Simulation summary

Crystal & System & Method & Remark & Highest zone-center phonon frequency [cm-1] \\
\hline
ZrSiTe & ultrathin sheet, uniaxially strained by +3% along a shortest lattice vector, transverse dimensions unchanged & GGA-PBEsol & without LO-TO splitting & 335 \\